Calculations on missing O atom with N added, near the boundary of amorphous HfO<sub>2</sub> on amorphous In<sub>2</sub>O<sub>3</sub> (in the amorphous HfO<sub>2</sub>, 5.4 Å away from interface 1) with TASK (remark: one site in one model; the defect moves or rebonds away from this site; includes a wider rearrangement of the stack; an unsure charge correction; the same calculation in HSE06 missed its lab check) yield a +4/+1 CTL referenced to the VBM of amorphous In<sub>2</sub>O<sub>3</sub> of 0.83 eV.
With r2SCAN on r2SCAN+rVV10 geometries, we obtain for a C atom (bonded to 3 H and Ga; C-Ga 1.96 Å) of intact adsorbed GaMe3 on clean m-HfO<sub>2</sub>(-111) (adsorbed at an areal density of 0.76/nm²) a ground-state Bader charge of C of -0.42 e, a Bader charge on C in the core-hole state, including the charge of the hole of -1.20 e and an increase in the adsorbate's Bader electron population with the core hole (an overestimate of the charge transfer) of 0.12.